HfSiO4 (I41/amd), F on O's site next to a vacancy of O, charge +1, C1 symmetry
functional: RPBE at r2SCAN's lattice
length of the defect's F-Si bond: 1.806 angstrom